With DFT (PBEsol), we obtain for a Pd-for-Rh substitution (Pd<sub>Rh</sub>) in L12 TiRh<sub>3</sub> (1 in 24) a density of states within about 0.4 eV of the Fermi level of 0.864 states/eV per atom.
Calculations on a neutral Ga-on-La antisite (Ga<sub>La</sub>) in La<sub>2</sub>GaSb<sub>4</sub> (P-4m2, #115) (28-atom cell) with DFT (PBEsol) yield a density of states within about 0.4 eV of the Fermi level of 0.308 states/eV per atom.
Calculations on a neutral vacant vanadium site (Va<sub>V</sub>) in Hf<sub>2</sub>Ti<sub>2</sub>VN<sub>5</sub> (R-3m, #166) (40-atom cell) with r²SCAN-L yield a density of states within about 0.4 eV of the Fermi level of 0.441 states/eV per atom.
With DFT (PBEsol), we obtain for Ta4Co3IrGe4 (R3m) (remark: doubtful: the average over energy may be far from the value at the Fermi level itself, and can even change the other way) a density of states within about 0.4 eV of the Fermi level of 0.545 states/eV per atom.
With r²SCAN+SOC, we obtain for Ca<sub>2</sub>HfZrSb<sub>4</sub> (P2/m, #10) a density of states within about 0.4 eV of the Fermi level of 0.214 states/eV per atom.
With LDA+SOC, we obtain for Np4AsP3 (Im-3m) a density of states within about 0.4 eV of the Fermi level of 2.394 states/eV per atom, a largest spin moment on one atom of 3.100 μB and a largest orbital moment on one atom, in size of 2.407 μB.
Calculations on a neutral Fe-on-Ru antisite (Fe<sub>Ru</sub>) in RuFe<sub>2</sub>Al<sub>3</sub> (P4/mmm, #123) (24-atom cell) with HSE06 hybrid DFT yield a density of states within about 0.4 eV of the Fermi level of 0.267 states/eV per atom, a spin polarisation near the Fermi level of -8.22 %, a net spin moment of the cell of 20.75 μB and a largest spin moment on one atom of 2.833 μB.
Calculations on a neutral vacant O site (Va<sub>O</sub>) (site 2 of 6) in Sc<sub>3</sub>ZrO<sub>6</sub> (P2<sub>1</sub>/m, #11) (40-atom cell) with DFT-LDA yield a density of states within about 0.4 eV of the Fermi level of 0.130 states/eV per atom.
With SCAN+rVV10, we obtain for a neutral Si-on-Fe antisite in CaFeNiSi2 (I-4m2) (45-atom cell) a density of states within about 0.4 eV of the Fermi level of 0.478 states/eV per atom.
With rev-vdW-DF2, we obtain for an As-for-Si substitution (As<sub>Si</sub>) (8-fold site) in Hf<sub>5</sub>Si<sub>4</sub> (P6<sub>3</sub>/mcm, #193) (4.17% As) a density of states within about 0.4 eV of the Fermi level of 0.433 states/eV per atom.
With DFT (PBEsol), we obtain for a neutral Al interstitial (Al<sub>i</sub>) in NbPd<sub>5</sub>Al (P4/mmm, #123) (28-atom cell) a density of states within about 0.4 eV of the Fermi level of 0.619 states/eV per atom.
With rMS-RPBEl, we obtain for a Mo-for-Ti substitution (Mo<sub>Ti</sub>) in TiRu<sub>2</sub>Ni<sub>2</sub>Al<sub>3</sub> (Cm, #8) (1 in 4) a density of states within about 0.4 eV of the Fermi level of 0.517 states/eV per atom.
Calculations on O substituting for N (site 2 of 4) in TaNb7N4 (P3m1) (1 in 16) with DFT (PBEsol) yield a density of states within about 0.4 eV of the Fermi level of 0.428 states/eV per atom.
With DFT (PBEsol), we obtain for an Ag-for-Ru substitution (Ag<sub>Ru</sub>) in Ba<sub>3</sub>ZrRu<sub>2</sub>O<sub>9</sub> (P6<sub>3</sub>/mmc, #194) (1 in 4) a density of states within about 0.4 eV of the Fermi level of 0.489 states/eV per atom.
With r²SCAN+rVV10, we obtain for a Sn-for-Ge substitution (Sn<sub>Ge</sub>) (4-fold site) in GeS (Amm2, #38) (1 in 12) a density of states within about 0.4 eV of the Fermi level of 0.068 states/eV per atom.
Calculations on a neutral vacant Ir site (Va<sub>Ir</sub>) in Fe<sub>3</sub>Ir (R-3m, #166) (32-atom cell) with r2SCAN meta-GGA yield a density of states within about 0.4 eV of the Fermi level of 0.535 states/eV per atom, a spin polarisation near the Fermi level of -32.70 %, a net spin moment of the cell of 74.83 μB and a largest spin moment on one atom of 3.081 μB.
With MS-PBEl, we obtain for Cu7Zn (Fm-3m) a density of states within about 0.4 eV of the Fermi level of 0.288 states/eV per atom.
With HSE06 hybrid DFT, we obtain for a Cu-for-Ni substitution (Cu<sub>Ni</sub>) in FeNiAs (P-62m, #189) (1 in 9) (remark: not the ground state) a density of states within about 0.4 eV of the Fermi level of 0.263 states/eV per atom, a spin polarisation near the Fermi level of 18.50 %, a net spin moment of the cell of 27.62 μB and a largest spin moment on one atom of 3.130 μB.
With vdW-DF3-opt2, we obtain for Sn substituting for In in BaIn2Sb (P4mm) (1 in 16) a density of states within about 0.4 eV of the Fermi level of 0.346 states/eV per atom.
With HSE06 hybrid DFT, we obtain for Sc<sub>2</sub>IrNi<sub>3</sub> (R-3m, #166) a density of states within about 0.4 eV of the Fermi level of 0.595 states/eV per atom.
Calculations on a Ge-for-P substitution (Ge<sub>P</sub>) (next to 1 Al and 3 Ga) in Ga<sub>2</sub>Al<sub>3</sub>N<sub>3</sub>P<sub>2</sub> (R3m, #160) (1 in 8) with r2SCAN meta-GGA yield a density of states within about 0.4 eV of the Fermi level of 0.092 states/eV per atom.
With MS-B86bl, we obtain for Sc3C2Sb (P63/mmc) (remark: doubtful: the average over energy may be far from the value at the Fermi level itself, and can even change the other way) a density of states within about 0.4 eV of the Fermi level of 0.519 states/eV per atom.
Calculations on a Pb-for-Bi substitution (Pb<sub>Bi</sub>) in Zr<sub>2</sub>BiAs (P6<sub>3</sub>/mmc, #194) (1 in 8) with HSE06 hybrid DFT yield a density of states within about 0.4 eV of the Fermi level of 0.330 states/eV per atom.
Calculations on a Ga-for-Si substitution (Ga<sub>Si</sub>) (next to 3 C and 1 Si) in Ge<sub>2</sub>SiC (R3m, #160) (25% Ga) with r2SCAN meta-GGA yield a density of states within about 0.4 eV of the Fermi level of 0.145 states/eV per atom.
Calculations on CuCr2Te4 (I41/amd) with r2SCAN meta-GGA yield a density of states within about 0.4 eV of the Fermi level of 0.282 states/eV per atom, a spin polarisation near the Fermi level of 27.64 % and a largest spin moment on one atom of 3.216 μB. When CuCr2Te4 (spinel, Fd-3m) is measured, the ordered moment is 3.1118 μB (for Cr, 4.2 K, B site).
With HSEsol, we obtain for a vanadium-for-Mo substitution in Mo<sub>2</sub>Ga<sub>2</sub>C (P6<sub>3</sub>/mmc, #194) (6.25% V) a density of states within about 0.4 eV of the Fermi level of 0.324 states/eV per atom.
With r2SCAN meta-GGA, we obtain for a Ti-for-Y substitution (Ti<sub>Y</sub>) in LaY<sub>2</sub>Ni<sub>4</sub>Zn<sub>2</sub> (C2/m, #12) (1 in 8) a density of states within about 0.4 eV of the Fermi level of 0.691 states/eV per atom.
Calculations on RuCoNi3Ag3 (P1) with DFT (PBEsol) yield a density of states within about 0.4 eV of the Fermi level of 1.167 states/eV per atom, a spin polarisation near the Fermi level of -47.31 %, a largest spin moment on one atom of 1.842 μB and an energy of mixing from RuCo4Ag3 and RuNi4Ag3 in the Cm structure of -2.681 meV/atom.
Calculations on Re substituting for Mo in MoP (P3m1) (1 in 18) with OFR2 yield a density of states within about 0.4 eV of the Fermi level of 0.396 states/eV per atom.
Calculations on a W-for-Cr substitution (W<sub>Cr</sub>) in MoCr<sub>2</sub> (Fd-3m, #227) (1 in 16) with DFT (PBEsol) yield a density of states within about 0.4 eV of the Fermi level of 1.308 states/eV per atom.
Calculations on a Zr-for-vanadium substitution (Zr<sub>V</sub>) in V<sub>2</sub>Cr<sub>3</sub> (I4/mmm, #139) (1 in 10) with DFT-LDA yield a density of states within about 0.4 eV of the Fermi level of 0.870 states/eV per atom.
With DFT (PBEsol), we obtain for a neutral vacant Mo site (Va<sub>Mo</sub>) in HfMoFe<sub>4</sub> (F-43m, #216) (24-atom cell) a density of states within about 0.4 eV of the Fermi level of 1.240 states/eV per atom, a spin polarisation near the Fermi level of -1.60 %, a net spin moment of the cell of 21.68 μB and a largest spin moment on one atom of 1.511 μB.